Simulation summary

- reaction Ru(Me-amd)(CO)2* → Ru(Me-amd)(CO)* + CO* on Al/Ru-terminated RuAl(110), Me-amd: N,N'-dimethylacetamidinate: rev-vdW-DF2 (remark: an earlier saddle may be higher) transition-state Ru–O bond length for the bond being broken 2.79 Å, rigid-slab imaginary frequency at the first-order saddle point, given as a positive number 107 cm^-1, net charge on the adsorbate at the saddle point (Bader partitioning) -1.61 e, ZPE difference between transition state and initial state -0.01 eV